Computed values

With r2SCAN+rVV10, we obtain for Br8Cs2Th [C2/m, No. 12] a monolayer ionization potential of 7.32 eV, a monolayer electron affinity of 4.64 eV, an out-of-plane distance between a layer's outermost nuclei of 3.85 Å, a bulk interlayer spacing of 5.50 Å and a distance of closest approach between atoms of different layers of 3.75 Å.

With r2SCAN+rVV10, we obtain for Se2Sn [R-3m, No. 166] a monolayer ionization potential of 6.33 eV, a monolayer electron affinity of 5.23 eV, an out-of-plane distance between a layer's outermost nuclei of 3.15 Å, a single-layer strain on separation from the parent crystal of -0.2 %, a bulk interlayer spacing of 6.34 Å and a distance of closest approach between atoms of different layers of 3.88 Å.

With r2SCAN+rVV10, we obtain for PtSe4Sn [P2/m, No. 10] a monolayer ionization potential of 5.76 eV, a monolayer electron affinity of 4.73 eV, an out-of-plane distance between a layer's outermost nuclei of 3.01 Å, a bulk interlayer spacing of 5.78 Å and a distance of closest approach between atoms of different layers of 3.54 Å.

With r2SCAN+rVV10, we obtain for ordered MgI1.5Cl0.5 [C2/m, No. 12] a monolayer ionization potential of 6.64 eV, a monolayer electron affinity of 2.21 eV, an out-of-plane distance between a layer's outermost nuclei of 4.01 Å, a bulk interlayer spacing of 7.03 Å and a distance of closest approach between atoms of different layers of 4.14 Å.

Calculations on Pd2PtTe6 [C2/m, No. 12] with r2SCAN+rVV10 yield a monolayer ionization potential of 4.79 eV, a monolayer electron affinity of 4.42 eV, an out-of-plane distance between a layer's outermost nuclei of 2.82 Å, a bulk interlayer spacing of 5.87 Å and a distance of closest approach between atoms of different layers of 3.68 Å.